r2SCAN-D4//ωB97X-D3(BJ) gives the gas-phase dissociation Cu(nacnac)(SMe2) → Cu(nacnac) + Me2S (nacnac: N,N'-dimethyl-2,4-pentanediiminato) (remark: not checked against measurements) a dissociation energy at 0 K of 1.16 eV. r2SCAN-D4//ωB97X-D3(BJ) gives the gas-phase dissociation Pt(CO)3(SMe2) → Pt(CO)3 + Me2S (remark: not checked against measurements) a dissociation energy at 0 K of 0.59 eV. PBE0-D3(BJ)//ωB97X-D3(BJ) predicts that gas-phase removal of the pyridine ligand from ScCl3(py) to give bare ScCl3 (py: pyridine) (remark: not checked against measurements) has a dissociation energy at 0 K of 1.72 eV. PBE0-D3(BJ)//ωB97X-D3(BJ) gives the gas-phase dissociation Cr(C6H6)(CO)3 → Cr(CO)3 + C6H6 (remark: not checked against measurements; the double hybrid and the other functionals disagree; a ground state's spin is unsure) a dissociation energy at 0 K of 2.67 eV. PBE0-D3(BJ)//ωB97X-D3(BJ) gives the gas-phase dissociation Sb(SiMe3)Cl2 → Sb(SiMe3)Cl + Cl (remark: not checked against measurements) a dissociation energy at 0 K of 3.36 eV. CCSD(T)//ωB97X-D3(BJ) predicts that the gas-phase dissociation InF3(NHMe2) → InF2(NHMe2) + F (remark: not checked against measurements) has a dissociation energy at 0 K of 4.92 eV. CCSD(T)//ωB97X-D3(BJ) predicts that the gas-phase dissociation SnH(OMe)3 → Sn(OMe)3 + H (remark: not checked against measurements) has a dissociation energy at 0 K of 3.05 eV. ωB97M-V//ωB97X-D3(BJ) gives the gas-phase dissociation Cu(acac)(thf) → Cu(acac) + THF (acac: acetylacetonato, thf: tetrahydrofuran) (remark: not checked against measurements) a dissociation energy at 0 K of 0.87 eV. B2GP-PLYP-D3(BJ)//ωB97X-D3(BJ) predicts that the gas-phase dissociation SbMe2Ph → SbMe2 + Ph (remark: not checked against measurements) has a dissociation energy at 0 K of 3.02 eV. ωB97M-V//ωB97X-D3(BJ) gives the gas-phase dissociation Cu(acac)(PMe3) → Cu(PMe3) + acac (acac: acetylacetonato) (remark: not checked against measurements) a dissociation energy at 0 K of 4.36 eV.